DFT results

compound & case & theory & remark & result \\
\hline
HfO$_{2}$ in the monoclinic P21/c phase with cation-site fractions of 6.25% Gd and 6.25% Sc and a compensating O-site vacancy fraction of 3.12% & zero external stress, random alloy modelled by one Hf$_{28}$Gd$_{2}$Sc$_{2}$O$_{62}$ SQS & r2SCAN+rVV10 & not checked against measurements; 4f levels left out & computed band gap E$_{g}$ (counting any defect levels) 4.3 eV \\
polar orthorhombic (Pca21) HfO2 with Al on 3.12% of the cation sites, Sc on 3.12% of the cation sites and compensating vacancies on 1.56% of the O sites & stress-free, one quasi-random Hf30AlScO63 cell & r²SCAN & not checked against measurements & computed band gap E$_{g}$ (counting any defect levels) 4.3 eV \\
perovskite modification of SrSnO$_{3}$ & (001) thin film at a biaxial misfit strain of 0%, Pnma symmetry & PBEsol & not checked against measurements & computed band gap E$_{g}$ 2.0 eV \\
layered hexagonal (held flat) Ga0.75Sc0.25N with B on 2.08% of the cation sites & stress-free, one quasi-random Ga35Sc12BN48 cell & PBEsol & the same calculation in HSE06 missed its lab check & computed band gap E$_{g}$ (counting any defect levels) 1.6 eV \\
wurtzite-type Al$_{0.75}$Sc$_{0.25}$N containing O at 6.25% of anion sites and charge-balancing cation vacancies at 2.08% of cation sites & zero external stress, random alloy modelled by one Al$_{35}$Sc$_{12}$N$_{45}$O$_{3}$ SQS & r²SCAN & the same calculation in HSE06 missed its lab check & computed band gap E$_{g}$ (counting any defect levels) 3.7 eV \\
perovskite LaScO3 & (111) film at 0% biaxial strain, space group Pnma & DD-PBE0 on r2SCAN+rVV10 geometries & not checked against measurements; functionals give different space groups & computed band gap E$_{g}$ 6.0 eV \\
Ca$_{3}$Ti$_{2}$O$_{7}$ member of the Ruddlesden-Popper homologous series & (001) film at +2% biaxial strain, space group Cmc21 & PBEsol & not checked against measurements & computed band gap E$_{g}$ 2.6 eV \\
wurtzite-structure GaN containing 4.17 at.% zinc and 4.17 at.% titanium relative to total cations & zero external stress, random alloy modelled by one Ga$_{44}$Zn$_{2}$Ti$_{2}$N$_{48}$ SQS & HSE06 & this method missed its lab check & computed band gap E$_{g}$ (counting any defect levels) 3.2 eV \\
zinc blende GaN with Mg on 33.3% of the cation sites and Ta on 16.7% of the cation sites & stress-free, one quasi-random Ga24Mg16Ta8N48 cell & HSE06 on r2SCAN+rVV10 geometries & this method missed its lab check & computed band gap E$_{g}$ (counting any defect levels) 1.8 eV \\
AbC BcA-stacked parallel SnSe$_{2}$-on-ZrSe$_{2}$ heterobilayer & stacking written from the bottom layer up, anion sites capitalized, lattice mismatch fully accommodated by strain & rev-vdW-DF2 with spin-orbit coupling & not checked against measurements & computed band gap E$_{g}$ 0.2 eV \\
t-HfO$_{2}$ (space group P42/nmc) with 6.25% Si placed in adjacent cation planes in turn, the planes perpendicular to c of the polar phase & no applied stress or strain, modeled with a Hf$_{30}$Si$_{2}$O$_{64}$ cell & HSE06 on r2SCAN+rVV10 geometries & not checked against measurements; the tetragonal cell is distorted, and is tetragonal only on average & computed band gap E$_{g}$ (counting any defect levels) 6.1 eV \\
Ba$_{2}$HfO$_{4}$ member of the Ruddlesden-Popper homologous series & pseudomorphic (001) layer, equibiaxial strain -2%, crystal symmetry I4/mmm & HSE06 on r2SCAN+rVV10 geometries & not checked against measurements & computed band gap E$_{g}$ 4.8 eV \\
rutile TiO2 with 1 Sn for Ti in 8 formula units & (110) film clamped to the lattice of SnO2, space group Cm & r2SCAN+rVV10 & not checked against measurements & computed band gap E$_{g}$ 2.4 eV \\
Si-substituted anatase TiO$_{2}$ (1 Si on Ti sites per 8 formula units) & pseudomorphic (001) layer, equibiaxial strain -2%, crystal symmetry P$\bar{4}$2m & HSE06 on r2SCAN+rVV10 geometries & not checked against measurements; its symmetry isn't settled & computed band gap E$_{g}$ 3.5 eV \\
Ge-substituted Pca2₁ Hf$_{0.5}$Zr$_{0.5}$O$_{2}$, 18.8% of cation sites & zero external stress, random alloy modelled by one Hf$_{13}$Zr$_{13}$Ge$_{6}$O$_{64}$ SQS & r2SCAN+rVV10 & not checked against measurements; the polar phase is strongly distorted & computed band gap E$_{g}$ (counting any defect levels) 4.0 eV \\
polar Pca2₁ phase of Hf$_{0.5}$Zr$_{0.5}$O$_{2}$ with 12.5 cat.% Al and compensating vacancies on 3.12% of O sites & (111) film, 0% epitaxial strain, one Hf$_{14}$Zr$_{14}$Al$_{4}$O$_{62}$ SQS supercell & PBEsol & not checked against measurements; a more distorted form of the stress-free polar phase is lower & computed band gap E$_{g}$ (counting any defect levels) 3.4 eV \\